Simulation summary

ordered YPt2In0.5Ga1.5 [P-4m2, no. 115] by r2SCAN → hyperbolic bandwidth 0.00 eV, average imaginary part of the interband relative permittivity (800–2500 nm) 40
CaLa2Cu9 [R-3m, no. 166] by r2SCAN → hyperbolic bandwidth 0.00 eV, average imaginary part of the interband relative permittivity (800–2500 nm) 61
TiVW14 [Cmmm, no. 65] by r2SCAN → hyperbolic bandwidth 0.00 eV, average imaginary part of the interband relative permittivity (800–2500 nm) 35
CaPdAl9 [P63/mmc] by r2SCAN → hyperbolic bandwidth 0.00 eV, average imaginary part of the interband relative permittivity (800–2500 nm) 63
Sc5PdAu4 [P4/mmm, no. 123] by r2SCAN → hyperbolic bandwidth 0.00 eV, average imaginary part of the interband relative permittivity (800–2500 nm) 16
LaCu9Al2 [I4_1/amd, no. 141] by r2SCAN → hyperbolic bandwidth 0.00 eV, average imaginary part of the interband relative permittivity (800–2500 nm) 52
Mn2Al3 [I4/mmm, no. 139] by r2SCAN → hyperbolic bandwidth 0.00 eV, average imaginary part of the interband relative permittivity (800–2500 nm) 45
SrAuGa2Ge [Imm2, no. 44] by r2SCAN → hyperbolic bandwidth 0.00 eV, average imaginary part of the interband relative permittivity (800–2500 nm) 48
Ag4In2Ga [P3m1, no. 156] by r2SCAN → hyperbolic bandwidth 0.00 eV, average imaginary part of the interband relative permittivity (800–2500 nm) 55
BaPtAuSn2 [P4/nmm, no. 129] by r2SCAN → hyperbolic bandwidth 0.00 eV, average imaginary part of the interband relative permittivity (800–2500 nm) 26
MoZnGa2 [I4/mmm, no. 139] by r2SCAN → hyperbolic bandwidth 0.00 eV, average imaginary part of the interband relative permittivity (800–2500 nm) 7.9
CaRuIn4 [Cmcm, no. 63] by r2SCAN → hyperbolic bandwidth 0.00 eV, average imaginary part of the interband relative permittivity (800–2500 nm) 45